DFT results

| crystal | symmetry | case | functional | lattice thermal conductivity within one 100 nm grain (a) [W/(m K)] | lattice thermal conductivity within one 100 nm grain (b) [W/(m K)] | lattice thermal conductivity within one 100 nm grain (c) [W/(m K)] |
|---|---|---|---|---|---|---|
| WMo3Se4S4 | P3m1 | calculated at 600 K | r2SCAN+rVV10 | 20 | 20 | 0.24 |
| Ba2FeScO5 | P21/m | at 600 K | r2SCAN+U | 1.4 | 1.8 | 1.4 |
| CsAgUTe3 | Cmcm | calculated at 300 K | r2SCAN+rVV10 | 1.2 | 0.43 | 1.3 |
| V2O2(CN2) | P-3m1 | calculated at 300 K | r2SCAN meta-GGA | 8.7 | 8.7 | 6.8 |
| Sr3GdRhO6 | R-3c | calculated at 300 K | r2SCAN meta-GGA | 2.9 | 2.9 | 4.9 |
| In5As3Se3 | Pmm2 | calculated at 600 K | r2SCAN+rVV10 | 1.6 | 0.72 | 0.88 |
| double perovskite strontium copper tungstate | - | calculated at 300 K | r2SCAN meta-GGA | 2.3 | 2.3 | 2.0 |
| Hf2N2Se | P63/mmc | at 300 K | r2SCAN meta-GGA | 14 | 14 | 5.4 |